Q: What does transition-state theory on ωB97M(2)//PBE0-D3(BJ) give for the gas-phase reaction In(OiPr)3 + H2O → In(OH)(OiPr)2 + iPrOH (remark: not checked against measurements; the saddle lies below the separated products; the reactants first form a complex; the barrier from the reactants' complex may be much higher)?
A: The log10 of the pseudo-first-order rate coefficient (s⁻¹) at 300 °C under 100 Pa of the co-reactant is 6.7 and the log10 of the pseudo-first-order rate coefficient (s⁻¹) at 400 °C under 100 Pa of the co-reactant is 6.1.

Q: What does transition-state theory on ωB97M-V//PBE0-D3(BJ) give for the gas-phase reaction PCl3 + H2O → PCl2(OH) + HCl (remark: not checked against measurements; the barrier from the reactants' complex may be much higher)?
A: The log10 of the pseudo-first-order rate coefficient (s⁻¹) at 200 °C under 100 Pa of the co-reactant is -17.0, the log10 of the pseudo-first-order rate coefficient (s⁻¹) at 300 °C under 100 Pa of the co-reactant is -13.5 and the log10 of the pseudo-first-order rate coefficient (s⁻¹) at 400 °C under 100 Pa of the co-reactant is -11.1.

Q: What does transition-state theory on PBE0-D3(BJ) give for the gas-phase reaction B(OiPr)3 + H2O → B(OH)(OiPr)2 + iPrOH (remark: not checked against measurements; the barrier from the reactants' complex may be much higher)?
A: The log10 of the pseudo-first-order rate coefficient (s⁻¹) at 200 °C under 100 Pa of the co-reactant is -7.3, the log10 of the pseudo-first-order rate coefficient (s⁻¹) at 300 °C under 100 Pa of the co-reactant is -5.7 and the log10 of the pseudo-first-order rate coefficient (s⁻¹) at 400 °C under 100 Pa of the co-reactant is -4.5.

Q: What does transition-state theory on PBE0-D3(BJ) give for the gas-phase reaction SnMe4 + H2O → SnMe3(OH) + CH4 (remark: not checked against measurements; the barrier from the reactants' complex may be much higher)?
A: The log10 of the pseudo-first-order rate coefficient (s⁻¹) at 200 °C under 100 Pa of the co-reactant is -11.5, the log10 of the pseudo-first-order rate coefficient (s⁻¹) at 300 °C under 100 Pa of the co-reactant is -8.8 and the log10 of the pseudo-first-order rate coefficient (s⁻¹) at 400 °C under 100 Pa of the co-reactant is -6.9.

Q: What does transition-state theory on ωB97M(2)//PBE0-D3(BJ) give for the gas-phase reaction InEt3 + H2O → InEt2(OH) + C2H6 (remark: not checked against measurements; the barrier from the reactants' complex may be much higher)?
A: The log10 of the pseudo-first-order rate coefficient (s⁻¹) at 200 °C under 100 Pa of the co-reactant is -1.9, the log10 of the pseudo-first-order rate coefficient (s⁻¹) at 300 °C under 100 Pa of the co-reactant is -1.1 and the log10 of the pseudo-first-order rate coefficient (s⁻¹) at 400 °C under 100 Pa of the co-reactant is -0.6.

Task: estimate the transition-state theory on PBE0-D3(BJ) result for the gas-phase reaction HfBr4 + H2S → HfBr3(SH) + HBr (remark: not checked against measurements; the saddle lies below the separated products; the barrier from the reactants' complex may be much higher).
Answer: log10 of the pseudo-first-order rate coefficient (s⁻¹) at 200 °C under 100 Pa of the co-reactant -3.0, log10 of the pseudo-first-order rate coefficient (s⁻¹) at 300 °C under 100 Pa of the co-reactant -1.9 and log10 of the pseudo-first-order rate coefficient (s⁻¹) at 400 °C under 100 Pa of the co-reactant -1.1

Task: estimate the transition-state theory on CCSD(T)//PBE0-D3(BJ) result for the gas-phase reaction AsCl3 + HF → AsFCl2 + HCl (remark: not checked against measurements; the barrier from the reactants' complex may be much higher).
Answer: log10 of the pseudo-first-order rate coefficient (s⁻¹) at 200 °C under 100 Pa of the co-reactant -9.5, log10 of the pseudo-first-order rate coefficient (s⁻¹) at 300 °C under 100 Pa of the co-reactant -7.3 and log10 of the pseudo-first-order rate coefficient (s⁻¹) at 400 °C under 100 Pa of the co-reactant -5.7

Task: estimate the transition-state theory on ωB97M-V//PBE0-D3(BJ) result for the gas-phase reaction PdCp(allyl) + NH3 → PdCp(NH2) + propene (remark: not checked against measurements; the saddle lies below the separated products; a ground state's spin is unsure; the barrier from the reactants' complex may be much higher).
Answer: log10 of the pseudo-first-order rate coefficient (s⁻¹) at 200 °C under 100 Pa of the co-reactant -9.6, log10 of the pseudo-first-order rate coefficient (s⁻¹) at 300 °C under 100 Pa of the co-reactant -7.5 and log10 of the pseudo-first-order rate coefficient (s⁻¹) at 400 °C under 100 Pa of the co-reactant -6.0

Q: What does transition-state theory on ωB97M-V//PBE0-D3(BJ) give for the gas-phase reaction VCp2 + NH3 → VCp(NH2) + CpH (remark: not checked against measurements; the saddle lies below the separated products; the barrier from the reactants' complex may be much higher)?
A: The log10 of the pseudo-first-order rate coefficient (s⁻¹) at 200 °C under 100 Pa of the co-reactant is -14.6, the log10 of the pseudo-first-order rate coefficient (s⁻¹) at 300 °C under 100 Pa of the co-reactant is -11.3 and the log10 of the pseudo-first-order rate coefficient (s⁻¹) at 400 °C under 100 Pa of the co-reactant is -9.1.

Q: What does transition-state theory on ωB97M(2)//PBE0-D3(BJ) give for the gas-phase reaction PH2(tBu) + NH3 → PH(tBu)(NH2) + H2 (remark: not checked against measurements; the barrier from the reactants' complex may be much higher)?
A: The log10 of the pseudo-first-order rate coefficient (s⁻¹) at 200 °C under 100 Pa of the co-reactant is -26.2, the log10 of the pseudo-first-order rate coefficient (s⁻¹) at 300 °C under 100 Pa of the co-reactant is -21.3 and the log10 of the pseudo-first-order rate coefficient (s⁻¹) at 400 °C under 100 Pa of the co-reactant is -17.8.

Q: What does transition-state theory on ωB97M-V//PBE0-D3(BJ) give for the gas-phase reaction Si(OiPr)4 + H2S → Si(OiPr)3(SH) + iPrOH (remark: not checked against measurements; the barrier from the reactants' complex may be much higher)?
A: The log10 of the pseudo-first-order rate coefficient (s⁻¹) at 200 °C under 100 Pa of the co-reactant is -12.2, the log10 of the pseudo-first-order rate coefficient (s⁻¹) at 300 °C under 100 Pa of the co-reactant is -9.8 and the log10 of the pseudo-first-order rate coefficient (s⁻¹) at 400 °C under 100 Pa of the co-reactant is -8.0.

Task: estimate the transition-state theory on ωB97M-V//PBE0-D3(BJ) result for the gas-phase reaction Si(OtBu)4 + H2O → Si(OH)(OtBu)3 + tBuOH (remark: not checked against measurements; the barrier from the reactants' complex may be much higher).
Answer: log10 of the pseudo-first-order rate coefficient (s⁻¹) at 200 °C under 100 Pa of the co-reactant -12.1, log10 of the pseudo-first-order rate coefficient (s⁻¹) at 300 °C under 100 Pa of the co-reactant -9.6 and log10 of the pseudo-first-order rate coefficient (s⁻¹) at 400 °C under 100 Pa of the co-reactant -7.8

Q: What does transition-state theory on PBE0-D3(BJ) give for the gas-phase reaction Ti(NMe2)4 + H2O → Ti(NMe2)3(OH) + HNMe2 (remark: not checked against measurements; the barrier from the reactants' complex may be much higher)?
A: The log10 of the pseudo-first-order rate coefficient (s⁻¹) at 200 °C under 100 Pa of the co-reactant is 1.6, the log10 of the pseudo-first-order rate coefficient (s⁻¹) at 300 °C under 100 Pa of the co-reactant is 1.7 and the log10 of the pseudo-first-order rate coefficient (s⁻¹) at 400 °C under 100 Pa of the co-reactant is 1.8.

Q: What does transition-state theory on PBE0-D3(BJ) give for the gas-phase reaction Sn(Me-amd)2 + H2O → Sn(OH)(Me-amd) + HMe-amd (Me-amd: N,N'-dimethylacetamidinato) (remark: not checked against measurements; the saddle lies below the separated products; the reactants first form a complex; the barrier from the reactants' complex may be much higher)?
A: The log10 of the pseudo-first-order rate coefficient (s⁻¹) at 200 °C under 100 Pa of the co-reactant is 4.0, the log10 of the pseudo-first-order rate coefficient (s⁻¹) at 300 °C under 100 Pa of the co-reactant is 3.6 and the log10 of the pseudo-first-order rate coefficient (s⁻¹) at 400 °C under 100 Pa of the co-reactant is 3.3.

Task: estimate the transition-state theory on ωB97M-V//PBE0-D3(BJ) result for the gas-phase reaction AlEt2Cl + HF → AlEt2F + HCl (remark: not checked against measurements; the saddle lies below the separated products; the reactants first form a complex; the barrier from the reactants' complex may be much higher).
Answer: log10 of the pseudo-first-order rate coefficient (s⁻¹) at 200 °C under 100 Pa of the co-reactant 6.4, log10 of the pseudo-first-order rate coefficient (s⁻¹) at 300 °C under 100 Pa of the co-reactant 5.7 and log10 of the pseudo-first-order rate coefficient (s⁻¹) at 400 °C under 100 Pa of the co-reactant 5.2

Task: estimate the transition-state theory on r²SCAN-D4//PBE0-D3(BJ) result for the gas-phase reaction Ru(tBu-amd)2(CO)2 + NH3 → Ru(NH2)(tBu-amd)(CO)2 + HtBu-amd (tBu-amd: N,N'-di-tert-butylacetamidinato) (remark: not checked against measurements; the saddle lies below the separated products; the barrier from the reactants' complex may be much higher).
Answer: log10 of the pseudo-first-order rate coefficient (s⁻¹) at 200 °C under 100 Pa of the co-reactant -4.9, log10 of the pseudo-first-order rate coefficient (s⁻¹) at 300 °C under 100 Pa of the co-reactant -3.8 and log10 of the pseudo-first-order rate coefficient (s⁻¹) at 400 °C under 100 Pa of the co-reactant -2.9

Task: estimate the transition-state theory on ωB97M-V//PBE0-D3(BJ) result for the gas-phase reaction GaBr3 + H2S → GaBr2(SH) + HBr (remark: not checked against measurements; the saddle lies below the separated products; the barrier from the reactants' complex may be much higher).
Answer: log10 of the pseudo-first-order rate coefficient (s⁻¹) at 200 °C under 100 Pa of the co-reactant -0.6, log10 of the pseudo-first-order rate coefficient (s⁻¹) at 300 °C under 100 Pa of the co-reactant 0.0 and log10 of the pseudo-first-order rate coefficient (s⁻¹) at 400 °C under 100 Pa of the co-reactant 0.4

Q: What does transition-state theory on PBE0-D3(BJ) give for the gas-phase reaction Ti(OiPr)4 + H2O → Ti(OH)(OiPr)3 + iPrOH (remark: not checked against measurements; the saddle lies below the separated products; the barrier from the reactants' complex may be much higher)?
A: The log10 of the pseudo-first-order rate coefficient (s⁻¹) at 200 °C under 100 Pa of the co-reactant is 0.4, the log10 of the pseudo-first-order rate coefficient (s⁻¹) at 300 °C under 100 Pa of the co-reactant is 0.8 and the log10 of the pseudo-first-order rate coefficient (s⁻¹) at 400 °C under 100 Pa of the co-reactant is 1.0.

Q: What does transition-state theory on r²SCAN-D4//PBE0-D3(BJ) give for the gas-phase reaction As(OMe)3 + H2O → As(OH)(OMe)2 + MeOH (remark: not checked against measurements; the barrier from the reactants' complex may be much higher)?
A: The log10 of the pseudo-first-order rate coefficient (s⁻¹) at 200 °C under 100 Pa of the co-reactant is -7.6, the log10 of the pseudo-first-order rate coefficient (s⁻¹) at 300 °C under 100 Pa of the co-reactant is -5.9 and the log10 of the pseudo-first-order rate coefficient (s⁻¹) at 400 °C under 100 Pa of the co-reactant is -4.7.

Task: estimate the transition-state theory on ωB97M-V//PBE0-D3(BJ) result for the gas-phase reaction AlEt2Cl + HF → AlEtFCl + C2H6 (remark: not checked against measurements; the reactants first form a complex; the barrier from the reactants' complex may be much higher).
Answer: log10 of the pseudo-first-order rate coefficient (s⁻¹) at 200 °C under 100 Pa of the co-reactant 4.9, log10 of the pseudo-first-order rate coefficient (s⁻¹) at 300 °C under 100 Pa of the co-reactant 4.5 and log10 of the pseudo-first-order rate coefficient (s⁻¹) at 400 °C under 100 Pa of the co-reactant 4.3

Q: What does transition-state theory on PBE0-D3(BJ) give for the gas-phase reaction SnMe(NMe2)3 + NH3 → Sn(NH2)(NMe2)3 + CH4 (remark: not checked against measurements; the barrier from the reactants' complex may be much higher)?
A: The log10 of the pseudo-first-order rate coefficient (s⁻¹) at 200 °C under 100 Pa of the co-reactant is -14.9, the log10 of the pseudo-first-order rate coefficient (s⁻¹) at 300 °C under 100 Pa of the co-reactant is -11.9 and the log10 of the pseudo-first-order rate coefficient (s⁻¹) at 400 °C under 100 Pa of the co-reactant is -9.7.

Q: What does transition-state theory on ωB97M(2)//ωB97M-V give for the gas-phase reaction Sc(iPr-amd)3 + H2O → Sc(OH)(iPr-amd)2 + HiPr-amd (iPr-amd: N,N'-diisopropylacetamidinato) (remark: not checked against measurements; the saddle lies below the separated products; the reactants first form a complex; the barrier from the reactants' complex may be much higher)?
A: The log10 of the pseudo-first-order rate coefficient (s⁻¹) at 200 °C under 100 Pa of the co-reactant is 1.7, the log10 of the pseudo-first-order rate coefficient (s⁻¹) at 300 °C under 100 Pa of the co-reactant is 1.7 and the log10 of the pseudo-first-order rate coefficient (s⁻¹) at 400 °C under 100 Pa of the co-reactant is 1.6.

Q: What does transition-state theory on ωB97M-V//PBE0-D3(BJ) give for the gas-phase reaction NbF5 + H2 → NbHF4 + HF (remark: not checked against measurements; the saddle lies below the separated products)?
A: The log10 of the pseudo-first-order rate coefficient (s⁻¹) at 200 °C under 100 Pa of the co-reactant is -12.4, the log10 of the pseudo-first-order rate coefficient (s⁻¹) at 300 °C under 100 Pa of the co-reactant is -9.5 and the log10 of the pseudo-first-order rate coefficient (s⁻¹) at 400 °C under 100 Pa of the co-reactant is -7.5.

Task: estimate the transition-state theory on r²SCAN-D4//PBE0-D3(BJ) result for the gas-phase reaction MoCl4(PMe3)2 + NH3 → MoCl3(NH2)(PMe3)2 + HCl (remark: not checked against measurements; the saddle lies below the separated products; a lower saddle may have been missed; the barrier from the reactants' complex may be much higher).
Answer: log10 of the pseudo-first-order rate coefficient (s⁻¹) at 200 °C under 100 Pa of the co-reactant -4.3, log10 of the pseudo-first-order rate coefficient (s⁻¹) at 300 °C under 100 Pa of the co-reactant -3.3 and log10 of the pseudo-first-order rate coefficient (s⁻¹) at 400 °C under 100 Pa of the co-reactant -2.6

Q: What does transition-state theory on PBE0-D3(BJ) give for the gas-phase reaction InMe2(dmp) + NH3 → InMe2(NH2) + NMe2Pr (dmp: 3-dimethylaminopropyl) (remark: not checked against measurements; the barrier from the reactants' complex may be much higher)?
A: The log10 of the pseudo-first-order rate coefficient (s⁻¹) at 200 °C under 100 Pa of the co-reactant is -9.3, the log10 of the pseudo-first-order rate coefficient (s⁻¹) at 300 °C under 100 Pa of the co-reactant is -7.2 and the log10 of the pseudo-first-order rate coefficient (s⁻¹) at 400 °C under 100 Pa of the co-reactant is -5.8.

Q: What does transition-state theory on r²SCAN-D4//PBE0-D3(BJ) give for the gas-phase reaction MoO2Cl2 + H2O → MoO2Cl(OH) + HCl (remark: not checked against measurements; the barrier from the reactants' complex may be much higher)?
A: The log10 of the pseudo-first-order rate coefficient (s⁻¹) at 200 °C under 100 Pa of the co-reactant is -1.7, the log10 of the pseudo-first-order rate coefficient (s⁻¹) at 300 °C under 100 Pa of the co-reactant is -0.9 and the log10 of the pseudo-first-order rate coefficient (s⁻¹) at 400 °C under 100 Pa of the co-reactant is -0.3.

Q: What does transition-state theory on PBE0-D3(BJ) give for the gas-phase reaction AlH3(NEtMe2) + H2O → AlH2(OH)(NEtMe2) + H2 (remark: not checked against measurements; the barrier from the reactants' complex may be much higher)?
A: The log10 of the pseudo-first-order rate coefficient (s⁻¹) at 200 °C under 100 Pa of the co-reactant is -0.8, the log10 of the pseudo-first-order rate coefficient (s⁻¹) at 300 °C under 100 Pa of the co-reactant is -0.3 and the log10 of the pseudo-first-order rate coefficient (s⁻¹) at 400 °C under 100 Pa of the co-reactant is 0.1.

Q: What does transition-state theory on PBE0-D3(BJ) give for the gas-phase reaction WBr5 + SiH4 → WHBr4 + SiH3Br (remark: not checked against measurements; spin-orbit coupling is treated only roughly)?
A: The log10 of the pseudo-first-order rate coefficient (s⁻¹) at 200 °C under 100 Pa of the co-reactant is -2.8, the log10 of the pseudo-first-order rate coefficient (s⁻¹) at 300 °C under 100 Pa of the co-reactant is -1.8 and the log10 of the pseudo-first-order rate coefficient (s⁻¹) at 400 °C under 100 Pa of the co-reactant is -1.1.

Q: What does transition-state theory on PBE0-D3(BJ)//ωB97M-V give for the gas-phase reaction MoOBr4 + NH3 → MoOBr3(NH2) + HBr (remark: not checked against measurements; the saddle lies below the separated products; the barrier from the reactants' complex may be much higher)?
A: The log10 of the pseudo-first-order rate coefficient (s⁻¹) at 200 °C under 100 Pa of the co-reactant is -1.2, the log10 of the pseudo-first-order rate coefficient (s⁻¹) at 300 °C under 100 Pa of the co-reactant is -0.6 and the log10 of the pseudo-first-order rate coefficient (s⁻¹) at 400 °C under 100 Pa of the co-reactant is -0.2.

Task: estimate the transition-state theory on PBE0-D3(BJ) result for the gas-phase reaction Si(nPr)(OMe)3 + NH3 → Si(nPr)(NH2)(OMe)2 + MeOH (remark: not checked against measurements; the barrier from the reactants' complex may be much higher).
Answer: log10 of the pseudo-first-order rate coefficient (s⁻¹) at 200 °C under 100 Pa of the co-reactant -11.1, log10 of the pseudo-first-order rate coefficient (s⁻¹) at 300 °C under 100 Pa of the co-reactant -8.8 and log10 of the pseudo-first-order rate coefficient (s⁻¹) at 400 °C under 100 Pa of the co-reactant -7.2

Task: estimate the transition-state theory on ωB97M-V//PBE0-D3(BJ) result for the gas-phase reaction Ge2H6 + HF → GeH3F + GeH4 (remark: not checked against measurements; the barrier from the reactants' complex may be much higher).
Answer: log10 of the pseudo-first-order rate coefficient (s⁻¹) at 200 °C under 100 Pa of the co-reactant -15.6, log10 of the pseudo-first-order rate coefficient (s⁻¹) at 300 °C under 100 Pa of the co-reactant -12.2 and log10 of the pseudo-first-order rate coefficient (s⁻¹) at 400 °C under 100 Pa of the co-reactant -9.7

Q: What does transition-state theory on ωB97M-V//PBE0-D3(BJ) give for the gas-phase reaction TaMe5 + H2O → TaMe4(OH) + CH4 (remark: not checked against measurements; the barrier from the reactants' complex may be much higher)?
A: The log10 of the pseudo-first-order rate coefficient (s⁻¹) at 200 °C under 100 Pa of the co-reactant is 0.9, the log10 of the pseudo-first-order rate coefficient (s⁻¹) at 300 °C under 100 Pa of the co-reactant is 1.2 and the log10 of the pseudo-first-order rate coefficient (s⁻¹) at 400 °C under 100 Pa of the co-reactant is 1.4.